RPA@r2SCAN gives ScAgCuIn [F-43m] a formation energy per atom of -0.3 eV/atom.
PBEsol gives LaLuV2O8 [P2/c] (2 + 2 superlattice) (remark: doubtful) a hole effective mass mh* harmonically averaged over directions of 5.001 m₀.
PET-OMat-S (machine-learned potential) predicts that Y2AgMg [Fm-3m] has a formation energy per atom of -0.2 eV/atom.
MACE-MPA-0 (machine-learned potential) gives Sr2Y2CuAgSeSTe4 [Amm2] (1 + 1 superlattice) a Debye characteristic temperature from elastic data of 220.0 K.
PBEsol gives TaMnNi2 [I4/mmm] an optical reflectivity at a wavelength of 589 nm of 58.79 %, a n(589 nm) of 4.088, an imaginary refractive index (589 nm) of 3.714 and a n(193 nm) of 1.028.
rSCAN gives BaZrAs2 [P6_3/mmc] (remark: doubtful: it includes the strain energy of another functional's geometry) a formation energy per atom of -1.3 eV/atom.
HSE06 gives beta-Ti3Au [Pm-3n] a density of states within about 0.4 eV of the Fermi energy of 0.627 states/eV per atom.
HSE06 predicts that KNaPo [P4/nmm] has a formation energy per atom of -1.0 eV/atom.
r2SCAN gives Pd2S [P6_3/mmc] a density of states within about 0.4 eV of the Fermi energy of 0.522 states/eV per atom, a polycrystalline shear modulus in the Voigt-Reuss-Hill approximation of 37.32 GPa, a Young's modulus (Voigt–Reuss–Hill average) of 103.1 GPa, a second-order elastic constant C11 of 169.8 GPa, a second-order elastic constant C12 of 123.8 GPa and a second-order elastic constant C13 of 128.7 GPa.
HSE12 predicts that Hf3Zr3FeSe2 [P31m] (2 + 2 superlattice) has a V/N of 19 A^3/atom.
r2SCAN+D3(BJ) gives AgAu6In [P-6m2] (remark: doubtful: the k-mesh, or the interpolation on it, may be too coarse) a density of states within about 0.4 eV of the Fermi energy of 0.255 states/eV per atom.
HSE06 predicts that VCoGe2 [P4/nmm] has a V/N of 13 A^3/atom.